{"formula": "Ge4S2SeTe", "sg": "Pm", "case": "sheet, 2 layers", "xc": "rev-vdW-DF2", "theoretical E_gap [eV]": 0.35}
{"formula": "AuPd₂Pt₁₂", "sg": "C2/m", "xc": "SevenNet-l3i5 (machine-learned potential)", "Hill shear modulus [GPa]": 57.16, "Hill Young's modulus EH [GPa]": 158.4, "ω_max(Γ) of the simulation cell [cm^-1]": 179.3, "excess enthalpy over a mechanical mixture of R-3m Pt₄Pd and R-3m Pt₄Au [meV/atom]": -13.51}